Simulation summary

the aqueous equilibrium [YF2(H2O)6]⁺ ⇌ [YF2(OH)(H2O)4] + H2O + H⁺; DLPNO-CCSD(T)/CBS//B3LYP-D4 plus ωB97M-V/SMD solvation with no outer waters and a literature proton hydration energy (remark: the same calculation in ωB97M-V/SMD missed its lab check; the method's mean absolute error on like measurements is 4.4 log units); pKa at 25 °C: 11.7
the aqueous equilibrium [MoCl(H2O)5]²⁺ ⇌ [MoCl(OH)(H2O)4]⁺ + H⁺; LC-ωPBE-D3(BJ)/SMD//B3LYP-D4 with no outer waters and a literature proton hydration energy (remark: the same calculation in ωB97M-V/SMD missed its lab check; the method's mean absolute error on like measurements is 4.1 log units); pKa at 25 °C: 2.1
the aqueous equilibrium [Cu(C3H4N2)(H2O)2]⁺ ⇌ [Cu(C3H4N2)(OH)] + H2O + H⁺, ligand, in any protonation state: imidazole; DLPNO-CCSD(T)/CBS//B3LYP-D4 plus ωB97M-V/SMD solvation with no outer waters and a literature proton hydration energy (remark: the same calculation in ωB97M-V/SMD missed its lab check; the method's mean absolute error on like measurements is 4.4 log units); pKa at 25 °C: 5.2
the aqueous equilibrium [Ti(C2H3O2)(OH)3(H2O)] + H2O ⇌ [TiO(C2H3O2)(OH)2(H2O)2]⁻ + H⁺, ligand, in any protonation state: acetate; ωB97M-V/C-PCM//B3LYP-D4 with no outer waters and a literature proton hydration energy (remark: the same calculation in ωB97M-V/SMD missed its lab check); pKa at 25 °C: 10.1
ionization equilibrium [Cu(C$_2$HO$_4$)(H$_2$O)$_5$]⁺ ⇌ H⁺ + [Cu(C$_2$O$_4$)(H$_2$O)$_4$] + H$_2$O in aqueous media, ligand, in any protonation state: oxalate; PBE0-D3(BJ)/SMD//B3LYP-D4 with 12 explicit outer waters (remark: the same calculation in ωB97M-V/SMD missed its lab check; the method's mean absolute error on like measurements is 2.2 log units); pKa at 25 °C: -5.5
[VO(C$_2$H$_5$NO$_2$)(OH)$_2$(H$_2$O)$_2$]⁺(aq) ⇌ [VO$_2$(C$_2$H$_4$NO$_2$)(H$_2$O)](aq) + 2 H$_2$O + H⁺(aq), ligand, in any protonation state: glycinate; LC-ωPBE-D3(BJ)/SMD//B3LYP-D4 with no outer waters and a literature proton hydration energy (remark: the same calculation in ωB97M-V/SMD missed its lab check; the method's mean absolute error on like measurements is 4.1 log units); pKa at 25 °C: -5.2
proton dissociation step [Pt(H$_2$O)$_4$]^2+ <=> [Pt(OH)(H$_2$O)$_3$]^+ + H^+ in water; LC-ωPBE-D3(BJ)/SMD//B3LYP-D4 with no outer waters and a literature proton hydration energy (remark: the same calculation in ωB97M-V/SMD missed its lab check; the method's mean absolute error on like measurements is 4.1 log units); pKa at 25 °C: 0.2
ionization of [TaF$_3$(OH)$_2$(H$_2$O)] in water to its conjugate base [TaOF$_3$(OH)(H$_2$O)]⁻ and H⁺; ωB97M-V/SMD//B3LYP-D4 with no outer waters and a literature proton hydration energy (remark: this method missed its lab check; the method's mean absolute error on like measurements is 4.1 log units); pKa at 25 °C: -1.9; standard Gibbs energy of reaction at 25 °C: -10.7 kJ/mol
proton dissociation step [Zn(NH$_2$OH)(H$_2$O)$_5$]^2+ <=> [Zn(NH$_2$OH)(OH)(H$_2$O)$_4$]^+ + H^+ in water, ligand, in any protonation state: hydroxylamine; r2SCAN-D4/SMD//B3LYP-D4 with 12 explicit outer waters (remark: the same calculation in ωB97M-V/SMD missed its lab check; the method's mean absolute error on like measurements is 2.6 log units); pKa at 25 °C: 4.4
deprotonation of [RuF3(H2O)3] to [RuF3(OH)(H2O)2]⁻ and H⁺ in aqueous solution; ωB97M-V/SMD//B3LYP-D4 with no outer waters and a literature proton hydration energy (remark: this method missed its lab check; the method's mean absolute error on like measurements is 4.1 log units); pKa at 25 °C: 5.1; standard Gibbs energy of reaction at 25 °C: 29.0 kJ/mol
dissociation of protonated C$_2$H$_3$N$_3$ in water (C$_2$H$_4$N$_3$⁺ ⇌ C$_2$H$_3$N$_3$ + H⁺), ligand, in any protonation state: 1,2,4-triazole; ωB97M-V/C-PCM//B3LYP-D4 with no outer waters and a literature proton hydration energy (remark: the same calculation in ωB97M-V/SMD missed its lab check); pKa at 25 °C: -2.0
ionic dissociation of C$_2$H$_3$N$_3$ in liquid H2O yielding C$_2$H$_2$N$_3$⁻ + H⁺, ligand, in any protonation state: 1,2,4-triazole; r2SCAN-D4/SMD//B3LYP-D4 with 12 explicit outer waters (remark: the method's mean absolute error on like measurements is 2.0 log units); pKa at 25 °C: 8.2
ionic dissociation of CH$_3$N$_5$ in liquid H2O yielding CH$_2$N$_5$⁻ + H⁺, ligand, in any protonation state: 5-aminotetrazolate; r2SCAN-D4/SMD//B3LYP-D4 with 12 explicit outer waters (remark: the method's mean absolute error on like measurements is 2.0 log units); pKa at 25 °C: 5.6
aqueous equilibrium [Zn(C2H5O7P2)(H2O)4]⁻ ⇌ [Zn(C2H4O7P2)(H2O)3]²⁻ + H2O + H⁺, ligand, in any protonation state: 1-hydroxyethane-1,1-diphosphonate; ωB97M-V/C-PCM//B3LYP-D4 with no outer waters and a literature proton hydration energy (remark: the same calculation in ωB97M-V/SMD missed its lab check); pKa at 25 °C: 12.9
proton dissociation step [Co(NH$_3$)$_3$(H$_2$O)$_3$]^3+ <=> [Co(NH$_3$)$_3$(OH)(H$_2$O)$_2$]^2+ + H^+ in water; ωB97M-V/SMD//B3LYP-D4 with 12 explicit outer waters plus a DLPNO-CCSD(T) correction found without them (remark: the same calculation in ωB97M-V/SMD missed its lab check; the method's mean absolute error on like measurements is 1.9 log units; a species may have a lower form); pKa at 25 °C: 3.2
ionic dissociation of C$_2$H$_4$O$_2$ in liquid H2O yielding C$_2$H$_3$O$_2$⁻ + H⁺, ligand, in any protonation state: acetate; r2SCAN-D4/SMD//B3LYP-D4 with no outer waters and a literature proton hydration energy (remark: the same calculation in ωB97M-V/SMD missed its lab check; the method's mean absolute error on like measurements is 3.4 log units); pKa at 25 °C: 8.2
the aqueous equilibrium HI ⇌ I⁻ + H⁺; r2SCAN-D4/SMD//B3LYP-D4 with no outer waters and a literature proton hydration energy (remark: the same calculation in ωB97M-V/SMD missed its lab check; the method's mean absolute error on like measurements is 3.4 log units); pKa at 25 °C: -7.6
acid dissociation [WO(OH)(H2O)4]²⁺ ⇌ [WO(OH)2(H2O)3]⁺ + H⁺ in water; r2SCAN-D4/SMD//B3LYP-D4 with 12 explicit outer waters (remark: the same calculation in ωB97M-V/SMD missed its lab check; the method's mean absolute error on like measurements is 2.6 log units); pKa at 25 °C: -0.9
ionization of [Co(C$_4$H$_4$O$_6$)(H$_2$O)$_3$] in water to its conjugate base [Co(C$_4$H$_3$O$_6$)(H$_2$O)$_3$]⁻ and H⁺, ligand, in any protonation state: L-tartrate; ωB97M-V/C-PCM//B3LYP-D4 with no outer waters and a literature proton hydration energy (remark: the same calculation in ωB97M-V/SMD missed its lab check); pKa at 25 °C: 12.3
proton dissociation step [Cd(C$_2$H$_3$N$_3$)(H$_2$O)$_5$]^2+ <=> [Cd(C$_2$H$_2$N$_3$)(H$_2$O)$_5$]^+ + H^+ in water, ligand, in any protonation state: 1,2,4-triazole; ωB97M-V/C-PCM//B3LYP-D4 with no outer waters and a literature proton hydration energy (remark: the same calculation in ωB97M-V/SMD missed its lab check); pKa at 25 °C: 4.7
proton dissociation step [Mn(C$_3$H$_4$N$_2$)(H$_2$O)$_5$]^2+ <=> [Mn(C$_3$H$_4$N$_2$)(OH)(H$_2$O)$_4$]^+ + H^+ in water, ligand, in any protonation state: pyrazole; ωB97M-V/C-PCM//B3LYP-D4 with no outer waters and a literature proton hydration energy (remark: the same calculation in ωB97M-V/SMD missed its lab check); pKa at 25 °C: 7.4
ionization of [Co(C$_2$O$_4$)(H$_2$O)$_4$] in water to its conjugate base [Co(C$_2$O$_4$)(OH)(H$_2$O)$_3$]⁻ and H⁺, ligand, in any protonation state: oxalate; ωB97M-V/SMD//B3LYP-D4 with no outer waters and a literature proton hydration energy (remark: this method missed its lab check; the method's mean absolute error on like measurements is 4.1 log units); pKa at 25 °C: 10.4; standard Gibbs energy of reaction at 25 °C: 59.5 kJ/mol
aqueous equilibrium [Ir(OH)5(H2O)]²⁻ ⇌ [Ir(OH)6]³⁻ + H⁺; ωB97M-V/SMD//B3LYP-D4 with no outer waters and a literature proton hydration energy (remark: this method missed its lab check; the method's mean absolute error on like measurements is 4.1 log units); pKa at 25 °C: 15.6; standard Gibbs energy of reaction at 25 °C: 89.1 kJ/mol
ionization of [SnF(OH)$_3$(H$_2$O)$_2$] in water to its conjugate base [SnF(OH)$_4$(H$_2$O)]⁻ and H⁺; PBE0-D3(BJ)/SMD//B3LYP-D4 with 12 explicit outer waters (remark: the same calculation in ωB97M-V/SMD missed its lab check; the method's mean absolute error on like measurements is 2.2 log units); pKa at 25 °C: 1.6
[WO$_2$(H$_3$SiO$_4$)(OH)(H$_2$O)$_2$](aq) ⇌ [WO$_3$(H$_3$SiO$_4$)]⁻(aq) + 2 H$_2$O + H⁺(aq), ligand, in any protonation state: silicate; LC-ωPBE-D3(BJ)/SMD//B3LYP-D4 with no outer waters and a literature proton hydration energy (remark: the same calculation in ωB97M-V/SMD missed its lab check; the method's mean absolute error on like measurements is 4.1 log units); pKa at 25 °C: 2.2
dissociation of C$_{10}$H$_{15}$N$_2$O$_8$⁻ into H⁺ and C$_{10}$H$_{14}$N$_2$O$_8$²⁻ in water, ligand, in any protonation state: ethylenediaminetetraacetate; ωB97M-V/SMD//B3LYP-D4 with 12 explicit outer waters (remark: the method's mean absolute error on like measurements is 1.1 log units); pKa at 25 °C: 4.0; standard Gibbs energy of reaction at 25 °C: 22.7 kJ/mol
ionization equilibrium [Ga(C$_4$H$_4$O$_6$)(H$_2$O)$_4$]⁺ ⇌ H⁺ + [Ga(C$_4$H$_3$O$_6$)(H$_2$O)$_3$] + H$_2$O in aqueous media, ligand, in any protonation state: L-tartrate; ωB97M-V/C-PCM//B3LYP-D4 with no outer waters and a literature proton hydration energy (remark: the same calculation in ωB97M-V/SMD missed its lab check); pKa at 25 °C: -2.6
deprotonation of [Y(OH)$_3$(H$_2$O)$_4$] in water to give [Y(OH)$_4$(H$_2$O)$_2$]⁻, H$_2$O and H⁺; PBE0-D3(BJ)/SMD//B3LYP-D4 with 12 explicit outer waters (remark: the same calculation in ωB97M-V/SMD missed its lab check; the method's mean absolute error on like measurements is 2.2 log units); pKa at 25 °C: 9.5
proton dissociation step [Ru(NH$_3$)$_5$(H$_2$O)]^3+ <=> [Ru(NH$_3$)$_5$(OH)]^2+ + H^+ in water; r2SCAN-D4/SMD//B3LYP-D4 with 12 explicit outer waters (remark: the same calculation in ωB97M-V/SMD missed its lab check; the method's mean absolute error on like measurements is 2.6 log units); pKa at 25 °C: -0.2
uptake of one H$_2$O molecule by [BF(OH)$_2$](aq) yielding [BF(OH)$_3$]⁻(aq) plus H⁺(aq); DLPNO-CCSD(T)/CBS//B3LYP-D4 plus ωB97M-V/SMD solvation with no outer waters and a literature proton hydration energy (remark: the same calculation in ωB97M-V/SMD missed its lab check; the method's mean absolute error on like measurements is 4.4 log units); pKa at 25 °C: 7.7
reaction [Mn(NH$_3$)$_2$(H$_2$O)$_4$]²⁺ ⇌ [Mn(NH$_3$)$_2$(OH)(H$_2$O)$_2$]⁺ + H$_2$O + H⁺ in aqueous solution; ωB97M-V/C-PCM//B3LYP-D4 with no outer waters and a literature proton hydration energy (remark: the same calculation in ωB97M-V/SMD missed its lab check); pKa at 25 °C: 11.0
proton dissociation step [Mn(NH$_2$OH)(H$_2$O)$_5$]^2+ <=> [Mn(NH$_2$OH)(OH)(H$_2$O)$_4$]^+ + H^+ in water, ligand, in any protonation state: hydroxylamine; ωB97M-V/SMD//B3LYP-D4 with no outer waters and a literature proton hydration energy (remark: this method missed its lab check; the method's mean absolute error on like measurements is 4.1 log units); pKa at 25 °C: 5.8; standard Gibbs energy of reaction at 25 °C: 33.3 kJ/mol